Calculated properties

Within optB88-vdW//rev-vdW-DF2, the decomposition of Si2H6* to SiH3SiH2* + H* over silicon-terminated tetragonal MoSi2(112) with preadsorbed iodine (5.6 atoms/nm²) (1.24 nm² surface supercell) (remark: the same calculation in rev-vdW-DF2 missed its lab check on clean surfaces' barriers; the surface itself rearranges; the barrier may be far too high, as the path may not begin at the reactant's lowest pose; the layer rearranges into a higher form than its reference, and a lower one may exist; the search may have missed a lower arrangement of the layer) is found to have an activation energy from the adsorbed reactant of 0.95 eV.
Within binary-encounter-Bethe (BEB) theory on G0W0 levels//ωB97X-D3(BJ), gaseous Mo(O)H2 (name: dihydridooxomolybdenum) (remark: not checked against measurements) is found to have a total ionisation cross section σ_ion for 70 eV electrons of 7.55 Å², a total ionisation cross section σ_ion for 100 eV electrons of 7.41 Å², a total ionisation cross section σ_ion for 200 eV electrons of 6.00 Å², a total ionisation cross section σ_ion for 500 eV electrons of 3.61 Å² and a total ionisation cross section σ_ion for 1000 eV electrons of 2.21 Å².
Within r²SCAN+rVV10//rev-vdW-DF2, CH3CH2OH* → CH2CH2OH* + H* on Ru(0001) precovered with 5.9 CH3/nm² (1.02 nm² surface supercell) (remark: the same calculation in rev-vdW-DF2 missed its lab check on clean surfaces' barriers; it binds differently on the clean surface) is found to have a transition-state energy relative to that on the clean surface, both referenced to the gas phase of 0.62 eV.
interstitial C near the interface of nitrided SiO2 on the polar faces of 4H-SiC (0.6 Å into the amorphous SiO2 from interface 2, the C face, (000-1), of 4H-SiC against nitrided SiO2, bonded to 1 C + 3 Si at charge +2, bonded to 1 C + 2 Si at charge -4) was studied in HISS (remark: one site in one model; a metastable level in HSE06; its depth differs with its charge; the same calculation in HSE06 missed its lab check), where its E(+2/+1) − EV in terms of the 4H-SiC valence band edge equals 0.58 eV.
Ge–O bond cleavage in GeF3-OSiH3, a cluster model of oxidized SiGe, via acidic hydrolysis with H3O⁺ in aqueous solution (3 extra explicit H2O, [etchant] = 1 M, associative pathway) was studied in LC-ωPBE-D3(BJ)/SMD//B3LYP-D4 (remark: this method missed its lab check; the change with temperature is unreliable), where its log10(k_Eyring/s⁻¹) per bond at 80 °C with 1 mol/L etchant equals 3.8 and its log10(k_Eyring/s⁻¹) per bond at 160 °C with 1 mol/L etchant equals 3.4.
Within r2SCAN meta-GGA, 1.4×10²¹ cm⁻³ Zn-doped GaAlAs2 (P-4m2 host, Ga-site dopant fraction 12.5%) (neutral dopants arranged periodically in an ordered alloy, cell fixed to the undoped r2SCAN cell) (remark: not checked against measurements) is found to have a Δ(E_VBM − EF) on switching on spin-orbit coupling for the pristine host in the rigid-band approximation (RBA) at the same p-type carrier density of 0.094 eV.
Within r²SCAN ΔSCF on HSE06 geometries, an Al atom (bonded to 4 O at 1.68 to 1.82 Å; 2.3 Å from the defect's centre; 1.1 Å into the amorphous Al2O3 from the interface) at an O vacancy with added H (charge +3; 0.6 Å into the amorphous Al2O3 from the interface) in a stack of all-amorphous Al2O3-on-SiO2 stack (remark: atoms' shifts narrowly missed their lab check; one small model of the interface; includes a wider rearrangement of the stack; atoms move off their sites; the passivant doesn't stay bonded at the defect; the frozen core made Al's shifts 12% off in test molecules) is found to have a defect-induced shift in the Al 2p binding energy of the same atom of 2.06 eV.
Si• with Ge, O and Si back bonds near the interface of HfO2/SiO2 on Si0.5Ge0.5(001) coherently strained to Si (0.7 Å into the Si0.5Ge0.5 from interface 1, the upper (001) face of Si0.5Ge0.5 against SiO2, total charge 0, reaction: Si-H → H in one of that atom's back bonds) was studied in r2SCAN meta-GGA (remark: one path at one site in one model; the end is hardly a minimum; the same calculation in HSE06 missed its lab check), where its energy of the transition state relative to the final state equals 0.01 eV and its energy of the final state relative to the initial state equals 2.10 eV.
Interstitial platinum (Pt_i) in α-Al2O3 (R-3c, #167) (charge +1, spin 1/2, about C1 symmetry, nucleus: O with 4 Al at 1.91 to 2.03 Å and 1 Pt at 2.31 Å, 2.31 Å from the atom with the most spin) was studied in HSE06 hybrid DFT, where its isotropic part of the ¹⁷O hyperfine tensor equals -60.9 MHz, its ¹⁷O anisotropic HFCC A_aniso (A∥ = A_iso + 2A_aniso) equals -13.9 MHz, its ¹⁷O CQ equals 1.59 MHz, its quadrupole asymmetry parameter equals 0.14, its site spin magnetisation (Voronoi-cell integration) equals 0.084 electrons and its integrated s spin density inside the atomic PAW sphere equals 0.007 electrons.
C2H4 on m-HfO2(-111) bearing 2.3 singly coordinated OH, 2.3 bridging OH and 2.3 molecular H2O per nm² (0.76 intact molecules per nm²) was studied in r²SCAN+rVV10, where its shortest adsorbate-surface C(ads)···Hf(surf) contact (non-bonded) equals 3.21 angstrom, its largest Δd(C-C) on adsorption equals 0.005 angstrom and its largest Δd(C-H) on adsorption equals 0.002 angstrom.
Within DLPNO-CCSD(T)/CBS//B3LYP-D4 plus ωB97M-V/SMD solvation, the aqueous cleavage of the Si-H bond of SiH2(NH2)-H (a cluster model of hydrogen-rich nitride or polysilazane) by HF (3 further explicit waters, etchant at 1 mol/L, a second alternative to the lowest path found, associative path) (remark: this method missed its lab check) is found to have a free energy of activation ΔG_act (25 °C, max. rise from reactants or any prior minimum) of 124.0 kJ mol⁻¹.
Within r2SCAN meta-GGA, V substituted at the Ru position in non-crystalline Ru50Zr50 (averaged over the different sites) (remark: not checked against measurements; a learned potential made the glass; some hops differ from the host atom's; sites were chosen for an easy hop of the host's atom) is found to have a binding energy to a neighboring Ru vacancy (positive = attractive) of -0.24 eV.
TaIr (Pmma, #51) ((001) single crystal, in-plane transport perpendicular to [010], fully diffuse surface scattering (p = 0)) was studied in PBEsol + a Boltzmann size-effect model (remark: not checked against measurements; its bulk resistivity comes from a calculation that missed its lab check; the lattice has imaginary phonons at 295 K in one or more functionals), where its electrical resistivity as a 5 nm thin film at 295 K equals 57.6 μΩ·cm, its electrical resistivity as a 10 nm thin film at 295 K equals 51.4 μΩ·cm and its electrical resistivity as a 20 nm thin film at 295 K equals 48.1 μΩ·cm.
Within rev-vdW-DF2//r²SCAN+rVV10, the etch step (*Ge)GeBr3 → *GeBr + GeBr2(g) (GeBr2 leaving; once the site has reacted with 2 HBr) on Ge(100)-(2×1), with one H on each dimer atom (1.28 nm² cell) (remark: r2SCAN+rVV10 missed its lab check on barriers; the products lie above the transition state; the saddle covers only part of the step) is found to have a reaction barrier of 0.43 eV and a largest forward energy span between any two states of the reaction profile, including desorption of 0.88 eV.
Within r²SCAN+rVV10, the etch step (*O)2SiF2 + CF2(g) → (*O)SiF2-CF2-*O (CF2 inserting into the Si-O back bond; once the site has reacted with 1 HF) on non-crystalline SiO2 bearing 4.1 fluorine atoms per nm² (initial bond lengths of one Si at the site: Si–F 1.56, 1.57 Å and Si–O 1.60, 1.60 Å, 1.60 Å bond cleaved, 1.45 nm² cell) (remark: not checked against measurements; an adsorbed atom ends beneath the surface; one patch of a glass that a learned potential made; one site of one small amorphous model; the surface is metastable, as it has a lower form) is found to have a reaction energy ΔE at the best site identified (product minus isolated reactants) of -1.12 eV.
Within r²SCAN+rVV10, interstitial oxygen close to the interface of a-Al2O3 on 1L MoS2 (2.1 Å into the amorphous Al2O3 from interface 1, bonded to 1 Al + 1 O at charge +2, bonded to 2 Al + 1 H at charge -2, Fermi level at the VBM of monolayer MoS2, against O2 molecules) (remark: one site in one model; includes a wider rearrangement of the stack; not converged with the cell's size; an unsure charge correction; not checked against measurements) is found to have a ΔEf, charge state +2 of 0.82 eV.
gaseous TeF6 (name: tellurium hexafluoride) was studied in CCSD(T)//ωB97X-D3(BJ) (remark: not checked against measurements; a large triples correction), where its vertical IP equals 16.12 eV.
the reaction ScCl3* + SiCl3* → ScCl2* + SiCl4* on Sc/Si-terminated ScSi(010) (axes c < a < b) was studied in optB88-vdW//rev-vdW-DF2 (remark: the same calculation in rev-vdW-DF2 missed its lab check; only an estimate, as no saddle converged; a reactant or product has no intact minimum; further bonds break past the saddle), where its Ea relative to separately adsorbed reactants equals 4.09 eV.
A Zn atom (bonded to 4 O; 2.41 Å from the defect) at interstitial H (charge -1; as H on metal; nearest metals Ga at 1.6 Å, Zn at 2.3 Å, Zn at 2.4 Å, Ga at 2.7 Å and Zn at 3.1 Å) in amorphous In-Ga-Zn oxide (In:Ga:Zn = 1:3:2) was studied in r2SCAN meta-GGA (remark: such values missed their lab check; a learned potential made the glass; usually not the lowest form at this charge), where its C_Q(⁶⁷Zn) equals -21.7 MHz and its η (EFG) equals 0.65.
the aqueous cleavage of the Ti-O bond of Ti(OH)3-OTi(OH)3 (a cluster model of TiO2) by Cl⁻ (3 further explicit waters, etchant at 1 mol/L, a path on which the metal first binds the new group) was studied in ωB97M-V/C-PCM//B3LYP-D4 (remark: this method missed its lab check; the change with temperature is unreliable; the metal has fewer neighbors than in many solids, so may react far more easily than its film; the metal may hold too few waters; ωB97M-V's barriers on metals are below measured ones; forms with a further bridge, which can be much lower, were left out), where its log10(k_Eyring/s⁻¹) per bond at 80 °C with 1 mol/L etchant equals 3.3.
The mean spectrum of 8 random O atoms in amorphous InGaZnO_x (In/Ga/Zn molar ratio 4/2/3) (no defects, quench #5, broadening = 1 eV, energy calibrated to expt. ZnO peak) was studied in LAK with a full core hole on r²SCAN geometries (remark: not checked against measurements; a learned potential made the glass), where its O K-edge XAS peak cross-section (1st of 3 peaks) equals 0.92 Mb, its O K-edge XAS peak cross-section (peak 2 of 3) equals 0.83 Mb and its O K-edge XANES peak cross-section (peak 3 of 3) equals 0.70 Mb.
Within rev-vdW-DF2, hydrogen loss from adsorbed CH3CH(CH3)N (CH3CH(CH3)N* → CH3C(CH3)N* + H*) on the Ni/Si-terminated NiSi(010) slab with bulk axes b < a < c (remark: this method missed its lab check) is found to have an activation energy from the adsorbed reactant of 1.03 eV.
Within HSE06 hybrid DFT, a defect pair of a vacancy on the phosphorus sublattice and a cadmium-on-gallium substitution (V_P–Cd_Ga) in GaP (charge-state-specific ground-state geometry) (remark: the spin is unsure; not checked against measurements) is found to have a lowest eigenvalue of the elastic dipole tensor in charge state -2, with the Fermi level at the VBM (positive for lattice expansion) of -13.1 eV, an intermediate principal value of the force dipole tensor (elastic dipole, positive for dilation of the crystal) in the -2 charge state, EF at the valence band top of -11.3 eV and a P_max(q = -2, EF = E_VBM), largest eigenvalue of the elastic dipole tensor (positive = expansion) of 2.2 eV.
An O atom (bonded to 3 In and 1 Zn; to 2 In and 1 Zn without the defect; 3.00 Å from the defect) at an O vacancy holding one H (charge -1; as H on metal; the missing O was bonded to 3 In; nearest metals In at 1.9 Å, In at 2.0 Å, In at 2.7 Å, Zn at 3.0 Å and Zn at 3.1 Å) in In-Zn-O in the amorphous phase (In:Zn at. ratio 2:1) was studied in r2SCAN meta-GGA (remark: such values missed their lab check; a learned potential made the glass; it may ionize in a larger cell; metals trap two of the electrons, and in HSE06 such forms are almost never as stable as charge +1), where its ¹⁷O quadrupolar coupling constant C_Q equals 3.23 MHz and its η (EFG) equals 0.53.